DFT results

F monomer on Pt(111); transition-state theory on r2SCAN+rVV10 (remark: this method missed its lab check on barriers; the program warned about an electronic state; only a scale, as the barrier is under 3 kT); rate constant k<sub>hop</sub>(400 °C) per path, easiest direction 1.8e+11 s⁻¹
Pt substituting for Ru in amorphous Ru<sub>50</sub>Ta<sub>50</sub>, averaged over sites; RPBE on r2SCAN geometries (remark: not checked against measurements; a learned potential made the glass; only 2 sites gave a value; sites were chosen for an easy hop of the host's atom); dopant–vacancy pair binding energy, adjacent Ru vacancy, positive if attractive 0.16 eV; E<sub>m</sub> (hop into adjacent Ru vacancy) 0.69 eV
Cl-terminated Si<sub>0.5</sub>Ge<sub>0.5</sub>(100)-(2×1) (one Cl per dimer atom), C atom (bonded to H and 2 C; one of 5 alike) of intact adsorbed aniline, θ = 0.82 nm⁻²; r2SCAN+rVV10 (remark: one random arrangement of the alloy); C–H bond length 1.08 Å; bond length d(C-C) 1.39 Å; z − z(top heavy atom of the adsorbate-free surface) 2.9 Å
the aqueous cleavage of the Ge-Si bond of GeH3-SiH3 (a cluster model of SiGe) by acid hydrolysis with H3O⁺, 3 further explicit waters, etchant at 1 mol/L, direct path with no adduct; B3LYP-D4/C-PCM (remark: this method missed its lab check; ωB97M-V's barriers for Ge and SiGe are far above those from measured etch rates); free energy rise between the two structures that determine the ωB97M-V barrier (25 °C) 206.2 kJ/mol
amorphous indium gallium oxide (In:Ga = 2:1 in atomic ratio) with interstitial chlorine, charge -1, as a chloride ion, with Cl bonded to In at 2.49 Å, In at 2.86 Å; r2SCAN (remark: a learned potential made the glass); highest harmonic vibrational frequency of the defect atoms (host fixed) 254 cm^-1; QTAIM charge of that Cl atom -0.67 e
m-hafnium dioxide, Zr on the Hf site adjacent to W on the Hf site, charge +2, atom: O with 1 W at 1.87 Å, 1 Hf at 2.20 Å and 1 Zr at 2.28 Å, 1.9 Å from the defect; r2SCAN; ground-state q<sub>Bader</sub>(O) -1.15 e; O Bader charge variation ΔQ with respect to the perfect lattice 0.14 e
cubic Al (aluminium) (Fm-3m), copper atoms randomly occupying aluminum lattice sites, N<sub>defects</sub>/N<sub>sites</sub> = 12.0/100, static ions, directional average; r2SCAN + Kubo-Greenwood on PBEsol geometries; electrical resistivity in the T → 0 limit 7.3 μΩ-cm; ρ<sub>res</sub>/c (c = defect concentration) 0.61 μΩ cm per % of sites
α-gallium(III) nitride, F on the N site adjacent to F on the N site, charge +1, spin 1/2, about C1 symmetry, nucleus: Ga with 3 N at 1.97 to 1.99 Å and 1 Ga at 2.51 Å, 3.13 Å from the atom with the most spin; DD-PBE0 on HSE06 geometries (remark: this charge is never the stable one; the isotropic part lacks core polarization); ⁶⁹Ga isotropic hyperfine coupling 95.1 MHz; dipolar hyperfine coupling T(⁶⁹Ga) (A∥ = A<sub>iso</sub> + 2T) 20.5 MHz